amorphous 1:4:1 indium-gallium-zinc oxide, O atom (neighbours Ga at 1.86 Å (which has 5 O), Ga at 1.88 Å (3 O), In at 2.08 Å (5 O); 3.38 Å from the defect) at an O vacancy holding one H (charge 0; as H on metal; the missing O was bonded to 1 In, 1 Ga and 1 Zn; nearest metals Ga at 1.7 Å, In at 1.8 Å, Zn at 2.1 Å, Ga at 3.5 Å and Zn at 3.6 Å) by HSE06 on r2SCAN geometries (remark: a learned potential made the glass; it may ionize in a larger cell; this form is never the stable one in HSE06) → spin-up minus spin-down s-electron count in the atomic PAW sphere 0.005 electrons, p-electron spin moment of the atom within its PAW sphere 0.035 electrons
amorphous 3:1:2 indium-gallium-zinc oxide, In atom (neighbours O at 2.09, 2.10, 2.13, 2.14 and 2.16 Å; nearest metal Zn at 3.28 Å; 5.2 Å from the defect) at an O vacancy (charge +1; the missing O was bonded to 1 In, 1 Ga and 2 Zn; nearest metals Ga at 2.0 Å, Zn at 2.1 Å, Zn at 2.3 Å, In at 2.6 Å and Ga at 3.3 Å) by LAK on r2SCAN geometries (remark: a learned potential made the glass; this form is never the stable one in HSE06) → spin-up minus spin-down s-electron count in the atomic PAW sphere 0.002 electrons, p-electron spin moment of the atom within its PAW sphere 0.001 electrons, on-site d spin population (PAW sphere) 0.001 electrons